[DFT-r2SCAN] Ag₆PtF₁₂ (R3̄), (112̄0) surface plane, terminated by Ag over F, F, Ag and 2 F: work function = 6.4 eV
[DFT-HSE06] GeAsS (Pnna), P on S's site: transition level above valence band (+1/0) = 0.97 eV, transition level below conduction band (+1/0) = 1.62 eV, transition level above valence band (0/-1) = 1.21 eV, transition level below conduction band (0/-1) = 1.38 eV
[DFT-HSE06] Sr3GeO (Pnma), N on O's site: transition level above valence band (0/-1) = 0.00 eV, transition level below conduction band (0/-1) = 0.73 eV
[DFT-r2SCAN] OsAl (Pm-3m), (111) surface, ending in half a plane of Os over Al: surface energy = 2.7 J/m2
[DFT-r2SCAN] TiCoSi (Pnma), Sn as a dilute alloying solute (remark: it replaces Si): heat of solution at saturation = 1.16 eV, change of volume = 10.3 Å³ per solute atom
[DFT-HSE06] Cu2BeSiSe4 (I-42m), Li on Be's site: transition level above valence band (0/-1) = 0.08 eV, transition level below conduction band (0/-1) = 1.62 eV
[DFT-r2SCAN] Pd₅SbAs (P4/mmm), (100) surface plane, terminated by a half-occupied layer of Pd₂Sb over Pd₃As: surface energy = 1.0 J/m2
[r2SCAN+U] rhombohedral FeF3 (R-3c), (11-20) surface, ending in 2 F over F: surface energy = 0.8 J/m2
[DFT-r2SCAN] TiV₇O₁₂ (P1), (100) surface plane, terminated by O over 2 O and TiV₃: work function = 4.1 eV
[r2SCAN+rVV10] Hg2Cd2ZnTe5 (I-4m2), (001) surface, ending in half a plane of Hg over Te and Hg and, on the other side, ending in half a plane of Hg over Te and Cd: mean surface energy = 0.23 J/m², mean tensile surface stress averaged over directions = 0.3 N/m
[DD-RSH-CAM] DyNbO4 (I41/a), Dy on Nb's site (remark: further charges may be stable; 4f levels left out): transition level above valence band (+3/+2) = 0.95 eV, transition level below conduction band (+3/+2) = 5.67 eV, transition level above valence band (+2/-2) = 2.02 eV, transition level below conduction band (+2/-2) = 4.60 eV
[r2SCAN with HSE06 band edges] Cu2HgSiTeS3 (Cm), N on S's site, site 2a at 0.89 0 0.73 (remark: further charges may be stable): unpaired electrons (charge 0) = 1, unpaired electrons (charge -1) = 0.00
[r2SCAN+rVV10] BiIn₂S₄ (Imma), (101) surface plane, terminated by a half-occupied layer of In over In and 4 S: work function = 5.4 eV
[DFT-HSE06] CuAu-I ordered InGaAs₂, tellurium–vacancy complex (TeAs–VAs), an ordered alloy: net spin moment (charge +2) = 0 μB, net spin moment (charge 0) = 0 μB
[DFT-r2SCAN] Ba3Au2In4 (C2/m), (001) surface, ending in Ba over In: work function = 2.7 eV
[r2SCAN+rVV10 with HSE06 band edges] CdZnSe₂ (P4̄m2), substitutional fluorine impurity at the selenium site (FSe), in the growth that favours it most: formation energy with Fermi level at valence band top (charge +1) = 0.16 eV, formation energy with Fermi level at valence band top (charge 0) = 1.71 eV, formation energy with Fermi level at valence band top (charge -1) = 2.93 eV
[DFT-r2SCAN] langasite-type Ba₃Ga₃NbSi₂O₁₄, (112̄0) surface plane, terminated by 2 Ba over 2 O and, on the other side, terminated by Ga over 2 O: mean surface energy = 1.33 J/m², mean tensile surface stress averaged over directions = 0.1 N/m
[DFT-r2SCAN] cotunnite-type SrH₂, (101) surface plane, terminated by SrH over H: outer atoms move out from slab middle (H) = 0.18 Å, outer atoms move out from slab middle (Sr) = -0.25 Å
[r2SCAN with HSE06 band edges] hawleyite (CdS), tungsten in an interstitial position (Wᵢ) (remark: further charges may be stable): emission width at 300 K (electron capture at charge +4) = 0.32 eV
[DFT-HSE06] Y₃BiO₃ (C2/m), yttrium self-interstitial (Yᵢ) (remark: further charges may be stable): transition level above valence band (0/-2) = 0.17 eV, transition level below conduction band (0/-2) = 0.54 eV
[DFT-HSE06] CeP₂O₆F₂ (P3̄m1): calculated layer band gap = 3.24 eV
[DFT-r2SCAN] GaAl₂N₃ (Cm), (111) surface plane, terminated by Al₃N₃ over Ga₂AlN₃, from the bulk band edges: electron affinity = 2.2 eV
[r2SCAN with HSE06 band edges] YBO₂Se (Cmc2₁), hydrogen in an interstitial position (Hᵢ), in the growth that favours it most: formation energy with Fermi level in mid gap = 1.11 eV
[DFT-r2SCAN] Sc₄AsS₃ (I4/mmm), (101) surface plane, terminated by ScS over ScS and ScAs and, on the other side, terminated by ScS over ScAs: mean surface energy = 0.98 J/m², mean tensile surface stress averaged over directions = 1.1 N/m